Computed values

Crystal  Case  Functional  Remark  Result
reaction of adsorbed acac with adsorbed O to give adsorbed CH3C(O)CHC(CH2)O and OH on Ru(0001)  acac: acetylacetonate  RPBE//rev-vdW-DF2  not checked against measurements  ΔE_rxn (species adsorbed separately) 0.25 eV
the reaction acac* + N2H4* → Hacac* + NH2NH* on Mo(111)  Hacac: acetylacetone (enol), acac: acetylacetonate  RPBE//rev-vdW-DF2  not checked against measurements  ΔE_rxn (species adsorbed separately) 0.01 eV
methylated amorphous SiO2 (a model of SiOCH), with 2.8 Si-CH3 and 1.4 OH per nm²  reaction benzaldehyde → C7H6O(CH3)* (in which the surface's Si-C bond parts, with what it took from the surface in brackets), 1.45 nm² cell  optB88-vdW//r2SCAN+rVV10  not checked against measurements; one patch of a glass that a learned potential made; the slab may have a lower form  final-state energy with products adsorbed, relative to reactants at infinite separation -1.64 eV